Calculated properties

perovskite SrTiO₃:Ca (4 Ca_Sr per 8 f.u.), one SQS realization, (110) film biaxially strained by +2%, symmetry P1
functional: DFT-PBEsol
remark: not checked against measurements; for one orientation of the dopants
average biaxial stress (+ tensile, − compressive): 6.1 GPa